crystal; space group; system; theory; remark; result
LiGaS2(100); Pmn2_1, No. 31; 17.1 Å thin film; r²SCAN; doubtful: it includes the strain energy of another functional's geometry; surface energy σ 0.4 J/m²
MgGeN2(11-20); P3m1, No. 156; 4.8 Å thin film; HSE06@PBE; -; valence band maximum below the vacuum level 6.1 eV